* clean ruthenium (0001) surface, ordered monolayer of the phosphonic acid C12H27O3P (R-PO(OH)2 → RPO3* + H2, R = dodecyl), 3.17 molecules per nm², 1 per cell: r2SCAN+rVV10 on rev-vdW-DF2 geometries (remark: not checked against measurements) energy change per molecule on reaction of the gas with the uncoated surface (negative if energy is released) -3.01 eV, work function of the surface without the monolayer 5.17 eV
* the gas-phase dissociative electron attachment e⁻ + Sn(OH)2 → Sn(OH) + OH⁻: CCSD(T)//ωB97X-D3(BJ) (remark: not checked against measurements) 0 K thermochemical threshold energy 2.37 eV
* SrTiO3 (perovskite, 8 f.u. cell, 4 Ca in place of Sr), one quasi-random cell, (001) film at +3% biaxial strain, space group Pm, pseudocubic axes a ≤ b: LDA (remark: not checked against measurements; the perovskite cell's tilts and polarity may come from its cation order; for one orientation of the dopants) mean bridging-anion bond angle between neighbouring octahedra 158.8 deg
* pristine Co(0001), reaction [C6H17N2Si]* + Ru(EtCp)2 → EtCp* + [C6H17N2Si]Ru(EtCp)* (Ru(EtCp)2 = bis(ethylcyclopentadienyl)ruthenium) at a full inhibitor layer of bis(dimethylamino)dimethylsilane (bound by SiMe2(NMe2)2 → SiC6H17N2* + ½ H2; 0.7 per nm²), 1.47 nm² cell, gas at 10 Pa: transition-state theory on optB88-vdW//r2SCAN+rVV10 (remark: not checked against measurements; from a constrained structure, not a true saddle; with estimated vibrations) log10 k_fwd (k_fwd in s⁻¹, adsorbed reactant) at 250 °C -5.8